Simulation summary

| Compound | System | Theory | Remark | Result |
|---|---|---|---|---|
| Ta at the Σ3 (111)[1-10] symmetric tilt grain boundary in bcc Mo | substituting for Mo, 2.91 solute atoms per nm² | r2SCAN + Landauer transport | this method missed its lab check on pure metals' clean boundaries; the solute hardly binds there; the solute's site lies off the boundary plane; may not be converged | ΔγGB (specific resistance change from the clean GB) 0.019 fΩ m²; Sharvin-corrected specific resistance 0.805 fΩ m²; average probability of electron reflection 49.4 %; specific Landauer conductance (per unit area) 0.6128 ×10¹⁵ S/m² |
| C_i at the asymmetric 22° GB (10 -9 -1 7)/(5 -11 6 7), hcp Ru | position 53 in the MLIP stability order of 101 sites (most stable = 1), coverage of 0.84 solute atoms per nm² | PBEsol + Landauer transport | the same calculation in r2SCAN missed its lab check on pure metals' clean boundaries | ΔγGB (specific resistance change from the clean GB) 0.042 fΩ m²; Sharvin-corrected specific resistance 0.709 fΩ m²; mean electron reflectivity seen from the (10 -9 -1 7) grain 52.3 %; mean electron reflectivity seen from the (5 -11 6 7) grain 53.4 %; specific Landauer conductance (per unit area) 0.7452 ×10¹⁵ S/m² |
| C at the Σ17 (410)[001] symmetric tilt grain boundary in fcc Cu | interstitial dopant, areal concentration 1.26×10¹⁸ m⁻² | PBEsol + Landauer transport | the same calculation in r2SCAN missed its lab check on pure metals' clean boundaries; may not be converged | ΔγGB (specific resistance change from the clean GB) 0.162 fΩ m²; Sharvin-corrected specific resistance 0.290 fΩ m²; average probability of electron reflection 24.8 %; specific Landauer conductance (per unit area) 0.8570 ×10¹⁵ S/m² |